First-principles data

Ge2 Hf1 O8 Zr1 (space group #82) / revPBE (remark: doubtful: it includes the strain energy of another functional's geometry) / ΔH$_f$ -2.39 eV atom⁻¹
2H-tantalum disulfide, 2D sheet, 1 layer / r²SCAN+D3(BJ)-ATM / ΔH$_f$ -1.21 eV atom⁻¹